Crystal & Symmetry & Case & Method & Result \\
\hline
Nb$_{3}$CN$_{2}$ & Immm & (0 0 1) surface plane, 14.1 Å thick film & PET-MAD-S 1.6 (machine-learned potential) & surface energy γ 2.00 J/m2 \\
NbHf$_{3}$N$_{4}$ & C2/m & (1 0 0) surface plane, 15.5 Å thick film & r²SCAN & workfunction 4.19 eV \\
MgZnO2 & P-4m2 & - & SevenNet-0 (machine-learned potential) & V/N 12.4 Å³ per atom \\
CuPt-ordered In$_{0.5}$Ga$_{0.5}$Sb & R3m & (11$\bar{2}$0) surface plane, 4.5 Å thick film & PBE & VBM depth below vacuum 4.69 eV \\